tetragonal La2NiO4 (#139)
functional: r2SCAN+U
remark: has imaginary modes
frequency of the most unstable phonon mode: -100 cm^-1
highest phonon frequency ω_max: 725 cm^-1
highest LO phonon frequency at Γ: 699 cm^-1

tetragonal Ba5Bi2OTe (#123)
functional: r2SCAN+rVV10
remark: has imaginary modes
frequency of the most unstable phonon mode: -34 cm^-1
highest phonon frequency ω_max: 366 cm^-1
highest LO phonon frequency at Γ: 254 cm^-1

rhombohedral La3Mn2Sb3O14 (#166)
functional: r2SCAN+U
remark: has imaginary modes
frequency of the most unstable phonon mode: -78 cm^-1
highest phonon frequency ω_max: 754 cm^-1

Ba4ZnTiTa2O12 (I41/amd)
functional: r2SCAN meta-GGA
remark: has imaginary modes
frequency of the most unstable phonon mode: -109 cm^-1
highest phonon frequency ω_max: 805 cm^-1

Sr2LaSbO6 (Pn-3)
functional: r2SCAN meta-GGA
remark: has imaginary modes
frequency of the most unstable phonon mode: -82 cm^-1
highest phonon frequency ω_max: 726 cm^-1

cubic ZnSO4 (#216)
functional: r2SCAN meta-GGA
remark: has imaginary modes
frequency of the most unstable phonon mode: -124 cm^-1
highest phonon frequency ω_max: 1288 cm^-1
highest LO phonon frequency at Γ: 1280 cm^-1

Ni2In-type Co2Ge
functional: r2SCAN meta-GGA
remark: has imaginary modes
frequency of the most unstable phonon mode: -71 cm^-1
highest phonon frequency ω_max: 319 cm^-1

orthorhombic ScAlTe3 (#40)
functional: r2SCAN+rVV10
remark: has imaginary modes
frequency of the most unstable phonon mode: -10 cm^-1
highest phonon frequency ω_max: 361 cm^-1
highest LO phonon frequency at Γ: 361 cm^-1

BiZrGe2O8 (I-4m2)
functional: r2SCAN meta-GGA
remark: has imaginary modes
frequency of the most unstable phonon mode: -244 cm^-1

Ag3Ni(PO4)2 (C2/m)
functional: r2SCAN+U
remark: has imaginary modes
frequency of the most unstable phonon mode: -31 cm^-1

Ba2DyNbO6 (Fm-3m)
functional: r2SCAN meta-GGA
remark: has imaginary modes
frequency of the most unstable phonon mode: -80 cm^-1
highest phonon frequency ω_max: 813 cm^-1

monoclinic AsTeS3 (#14)
functional: r2SCAN+rVV10
remark: has imaginary modes
frequency of the most unstable phonon mode: -11 cm^-1

orthorhombic BaSr2MnS4 (#63)
functional: r2SCAN+rVV10
remark: has imaginary modes
frequency of the most unstable phonon mode: -52 cm^-1
highest phonon frequency ω_max: 355 cm^-1
highest LO phonon frequency at Γ: 355 cm^-1

cubic Rb2NaTmCl6 (#225)
functional: r2SCAN+rVV10
remark: has imaginary modes
frequency of the most unstable phonon mode: -47 cm^-1
highest phonon frequency ω_max: 322 cm^-1
highest LO phonon frequency at Γ: 313 cm^-1

trigonal Fe2ScF9 (#164)
functional: r2SCAN+U
remark: has imaginary modes
frequency of the most unstable phonon mode: -40 cm^-1
highest phonon frequency ω_max: 687 cm^-1
highest LO phonon frequency at Γ: 687 cm^-1

monoclinic CaFeSi2O6 (#15)
functional: r2SCAN+U
remark: has imaginary modes
frequency of the most unstable phonon mode: -191 cm^-1
highest phonon frequency ω_max: 1146 cm^-1
highest LO phonon frequency at Γ: 1122 cm^-1

Na2MgAlF7 (Imma)
functional: r2SCAN meta-GGA
remark: has imaginary modes
frequency of the most unstable phonon mode: -17 cm^-1
highest phonon frequency ω_max: 727 cm^-1
highest LO phonon frequency at Γ: 727 cm^-1

monoclinic Ba3CuSb2O9 (#12)
functional: r2SCAN meta-GGA
remark: has imaginary modes
frequency of the most unstable phonon mode: -49 cm^-1
highest phonon frequency ω_max: 706 cm^-1

trigonal Bi4InSe7 (#164)
functional: r2SCAN+rVV10
remark: has imaginary modes
frequency of the most unstable phonon mode: -81 cm^-1
highest phonon frequency ω_max: 181 cm^-1

CoZrF6 (R-3m)
functional: r2SCAN+U
remark: has imaginary modes
frequency of the most unstable phonon mode: -28 cm^-1
highest phonon frequency ω_max: 660 cm^-1

rhombohedral PaMnH6 (#166)
functional: r2SCAN meta-GGA
remark: has imaginary modes
frequency of the most unstable phonon mode: -148 cm^-1
highest phonon frequency ω_max: 1949 cm^-1

tetragonal CaHfO3 (#140)
functional: r2SCAN meta-GGA
remark: has imaginary modes
frequency of the most unstable phonon mode: -168 cm^-1
highest phonon frequency ω_max: 851 cm^-1

tetragonal Bi2WO6 (#136)
functional: r2SCAN meta-GGA
remark: has imaginary modes
frequency of the most unstable phonon mode: -179 cm^-1
highest phonon frequency ω_max: 822 cm^-1

hexagonal TaS2 (#194)
functional: r2SCAN+rVV10
remark: has imaginary modes
frequency of the most unstable phonon mode: -17 cm^-1
highest phonon frequency ω_max: 397 cm^-1